{"compound": "delafossite CuAlO2", "space_group": "R-3m", "system": "Hg substituting for Al, 1 in 7", "method": "PET-OMat-S (machine-learned potential)", "substitution energy [eV]": 8.5}
{"compound": "GaBP2", "space_group": "P3m1", "method": "PBEsol+D3(BJ)", "calculated gap between filled and empty levels [eV]": 0.134}
{"compound": "TiCu2", "space_group": "P6/mmm", "system": "(10-10) facet, 14.5 Å slab", "method": "PBEsol", "work function [eV]": 4.9}
{"compound": "Cs2MoOBr5", "space_group": "I4mm", "method": "r²SCAN", "largest spin moment on one atom [μB]": 0.475}